r2SCAN predicts that a Sb dopant on a Te site (site 2 of 3) in ordered ZnS0.25Te0.75 in #160 (1 in 12) (remark: doubtful: the moment doesn't fit the electron count, so bands are partly filled on this k-mesh) has a total spin moment per cell of 0.556 μB and a maximum spin magnetic moment on a single atom of 0.124 μB. HSE06 gives a neutral vacancy on the Cd sublattice (site 2 of 5) in Cd5STe5Zn in #25 (24-atom cell) (remark: doubtful) a total spin moment per cell of 0.250 μB and a maximum spin magnetic moment on a single atom of 0.112 μB. vdW-DF gives a neutral vacancy on the N sublattice in cristobalite-type NOP in #24 (48-atom cell) a total spin moment per cell of 1 μB and a maximum spin magnetic moment on a single atom of 0.291 μB. r2SCAN gives a La dopant on a Nb site in fergusonite NbO4Y (1 in 4) a total spin moment per cell of 2 μB and a maximum spin magnetic moment on a single atom of 0.470 μB.